Calculated properties

Be4Al4C5 (space group P-3m1)
functional: r²SCAN
density ρ: 2.79 g/cc
energy relative to the most stable decomposition products: 48 meV/atom
E_coh per atom: 5.41 eV per atom